Simulation summary

## Ru2GeHf (space group No. 123)
DFT (PBEsol) results
mean Fermi velocity: 2.683 10⁵ m/s
shear modulus (Hill average): 76.93 GPa
Young's modulus (Hill average): 207.2 GPa
elastic constant C11: 348.8 GPa
elastic constant C12: 180.3 GPa
elastic constant C13: 141.9 GPa